Simulation summary

* C14H8Ag2N8 in P-1: r2SCAN+rVV10 hole DOS mass m_dh 5.4 m0, N_v at 300 K 3.1e+20 cm^-3, energy separation ΔE to the next valence band 0.02 eV
* TlCrS2 in P21/m: r2SCAN hole DOS mass m_dh 2.2 m0, N_v at 300 K 8.3e+19 cm^-3, energy separation to the next valence band of the same spin 0.19 eV